Computed values

| Crystal | System | Functional | Remark | Transition-state energy referenced to the reactants at infinite separation [eV] |
|---|---|---|---|---|
| amorphous HfO2 with 6.7 F per nm² | reaction F* + MoO2Cl2 → MoO2FCl2* (bound by one of its O in the place of that F), 1.19 nm² cell | HSE06-D3(BJ)//r2SCAN+rVV10 | r2SCAN+rVV10 missed its lab check on barriers; a lower path may exist; one patch of a glass that a learned potential made; the slab has a lower form | -0.21 |